{"formula": "amorphous In-Ga oxide (In:Ga = 2:1)", "case": "Ga atom (bonded to 4 O; 3.55 Å from the defect) at an O vacancy holding one H (charge -1; as H on metal; the missing O was bonded to 2 In and 1 Ga; nearest metals Ga at 1.5 Å, In at 2.0 Å, In at 2.6 Å, In at 3.2 Å and Ga at 3.2 Å)", "xc": "HSE06 on r2SCAN geometries", "remark": "such values missed their lab check; a learned potential made the glass; it may ionize in a larger cell; metals trap two of the electrons, and in HSE06 such forms are almost never as stable as charge +1", "⁷¹Ga quadrupolar coupling constant C_Q [MHz]": 17.2}
{"formula": "bare Rh(111) surface", "case": "ordered monolayer of the carboxylic acid C12H24O3 (R-COOH → RCOO* + ½ H2, R = 11-hydroxyundecyl), molecules packed at 5.36 per nm², 1 to a cell", "xc": "rev-vdW-DF2", "number of gauche defects in the tails [per cell]": 0, "average number of bonds formed with the substrate [per molecule]": 2, "mean molecule–substrate oxygen–rhodium bond distance [Å]": 2.08}
{"formula": "RuSi", "sg": "Pm-3m", "case": "Al migration by the vacancy mechanism, on Ru's site, paired with a vacancy of Ru", "xc": "RPBE on r2SCAN geometries", "remark": "not checked against measurements; may not be converged with the cell's size", "solute–vacancy binding enthalpy at 0 K (positive when the pair is bound) [eV]": 0.21}
{"formula": "gaseous Si(SiMe3)Cl2", "case": "name: dichloro(trimethylsilyl)silicon", "xc": "G0W0@ωB97X-D3(BJ)//ωB97X-D3(BJ)", "remark": "not checked against measurements", "ionisation energy of occupied level 13, counted from the highest, degenerate levels grouped [eV]": 14.8, "ionisation energy of occupied level 14, counted from the highest, degenerate levels grouped [eV]": 15.6, "ionisation energy of occupied level 15, counted from the highest, degenerate levels grouped [eV]": 17.1, "ionisation energy of occupied level 16, counted from the highest, degenerate levels grouped [eV]": 22.4, "ionisation energy of occupied level 17, counted from the highest, degenerate levels grouped [eV]": 23.3, "ionisation energy of occupied level 18, counted from the highest, degenerate levels grouped [eV]": 24.8}
{"formula": "Ru(0001) slab with H adatoms in threefold fcc sites at full monolayer coverage", "case": "N atom (bonded to 2 H and C, and to Ru of the surface; donating an H bond to O) of intact adsorbed (3-aminopropyl)triethoxysilane, adsorbed at an areal density of 0.63/nm²", "xc": "r2SCAN ΔSCF on r2SCAN+rVV10 geometries", "remark": "not checked against measurements; at best metastable, as a reacted form is lower", "core-level N 1s binding-energy shift (relative to N bonded to 2 H and C in gaseous APTES, after adding the adsorbate-free surface's work function) [eV]": -0.46, "initial-state part of the N 1s shift (relative to N bonded to 2 H and C in gaseous APTES, after adding the adsorbate-free surface's work function) [eV]": 2.47, "final-state (screening) part of the N 1s shift (relative to N bonded to 2 H and C in gaseous APTES, after adding the adsorbate-free surface's work function) [eV]": -2.93}
{"formula": "wurtzite GaN", "case": "Cd_{Ga}–S_{N} complex, charge +1, spin 1/2, about C1 symmetry, nucleus: Ga with 4 N at 1.93 to 1.95 Å, 1.95 Å from the atom with the most spin, the higher in isotropic coupling's size of 2 such", "xc": "DD-PBE0 on HSE06 geometries", "nuclear quadrupole coupling constant (NQCC) of gallium-69 [MHz]": 10.2, "atomic spin population (Voronoi partitioning) [electrons]": -0.005}
{"formula": "wurtzite AlN", "sg": "No. 186", "case": "Be_{Al}–Hf_{Al} complex, charge -1, spin 1/2, about C1 symmetry, nucleus: Al with 4 N at 1.87 to 1.90 Å, 3.35 Å from the atom with the most spin", "xc": "HSE", "²⁷Al quadrupolar coupling constant [MHz]": 2.51, "EFG asymmetry (Vxx − Vyy)/Vzz": 0.87, "atomic spin population (Voronoi partitioning) [electrons]": 0.013, "atomic s spin population ρs (PAW sphere) [electrons]": 0.004, "p-projected spin magnetization within the atom's PAW sphere [electrons]": 0.005, "d-orbital spin population in the atom's PAW sphere [electrons]": 0.001}
{"formula": "substitutional Cl on the O site in amorphous Ga-Zn-O (Ga:Zn = 1:2)", "case": "averaged over sites", "xc": "r²SCAN", "remark": "a learned potential made the glass; not checked against measurements", "Fermi level, counted upwards from the conduction band minimum, at which the ion takes two electrons and parts into a neutral O vacancy and a distant ion (charge +1) [eV]": 0.28}
{"formula": "a single Sn adatom on Ag(100)", "xc": "transition-state theory on r2SCAN+rVV10", "remark": "this method missed its lab check on barriers; the prefactor is assumed, and may be tenfold off", "exchange rate per path with a surface atom at 25 °C [s⁻¹]": 320, "exchange rate per path with a surface atom at 100 °C [s⁻¹]": 31000, "exchange rate per path with a surface atom at 250 °C [s⁻¹]": 5.6e+06, "exchange rate per path with a surface atom at 400 °C [s⁻¹]": 9.9e+07}
{"formula": "zinc-blende GaAs", "case": "point defect Ir_{Ga}, energetically preferred configuration in each charge state", "xc": "HSE", "remark": "the spin is unsure", "E(0/+1) - E_VBM [eV]": 0.50, "rate of change with pressure of ET − EV for the (+1/0) level [meV/GPa]": -4, "d(EC − ET)/dp, +1/0 level [meV/GPa]": 121}
{"formula": "Pt_5 cluster on the clean TiC(100) surface", "case": "lowest-energy 3D or upright configuration", "xc": "r2SCAN+rVV10", "minimum Pt-Pt interatomic distance in the cluster [Å]": 2.66, "distance to the nearest surface C atom [Å]": 1.94, "net Bader charge of the cluster [e]": -1.45, "Hirshfeld net spin population N↑ − N↓ of the cluster [μ_B]": 0.0, "adhesion energy from a single-point free-cluster reference at the supported geometry (positive if bound) [eV]": 13.04}
{"formula": "single W adatom on Mo(110) with Ag in a quarter of its top layer", "xc": "r2SCAN+rVV10", "remark": "the adatom is metastable, as it's lower once it enters or rearranges the surface; the added element's arrangement is assumed", "energy change on exchange with a top-layer atom [eV]": -2.412}
{"formula": "aqueous cleavage of the B-O bond of BF2-OSi(OH)3 (a cluster model of borosilicate glass) by HO2⁻ (keeping its O-O bond)", "case": "extra explicit waters: 3, etchant: 1 M, mechanism: associative", "xc": "LC-ωPBE-D3(BJ)/SMD//B3LYP-D4", "remark": "this method missed its lab check; no saddle was found, so a constrained structure stands in for it", "G(TS1) − ΣG(isolated reactants) at 25 °C (B–O bond formation and 2 H transfers) [kJ mol⁻¹]": -10.0, "G(TS3, B-O breaking) − ΣG(isolated reactants) at 25 °C [kJ mol⁻¹]": 2.2}
{"formula": "Si(111), with one OH on each top Si atom", "case": "recoil ejection of Si from the surface, kick along the outward normal to the Si atom, which has 4 Si-Si bonds to the surface and lies 2.92 Å below the highest atom, 1.15 nm² cell at 0 K", "xc": "HSE06 on r2SCAN geometries", "remark": "the same calculation in r2SCAN missed its lab check on differences between elements' cohesive energies", "single-point removal energy of neutral Si with no geometry optimization [eV]": 9.24}
{"formula": "a-Al2O3 on a-SiO2", "case": "O atom (bonded to 2 Si at 1.60 to 1.61 Å with an angle of 150°; 2.4 Å from the defect's centre; 6.4 Å into the amorphous SiO2 from the other interface) at an O vacancy (charge 0; 5.9 Å into the amorphous SiO2 from the interface) in a stack", "xc": "HSE06 ΔSCF", "remark": "atoms' shifts narrowly missed their lab check; one small model of the interface; includes this model's interface dipole", "ΔEB(O 1s) referenced to the average line position inside the a-Al2O3 layer without the defect [eV]": 0.39}
{"formula": "monoclinic ZrO2", "sg": "No. 14", "case": "point defect As_{O}, O site in a shell of 3 Zr, mean radius 2.09 Å, charge states +6 and +5 with net moments of 1 μB and 0 μB respectively, the +5 state being metastable", "xc": "r²SCAN", "remark": "it has rearranged away from the named sites; one charge is never the lowest (negative U); an unsure charge correction; the host also self-traps holes; such energies were too low in their lab check", "Franck-Condon photoionization energy for hole release from charge +6 [eV]": 1.80}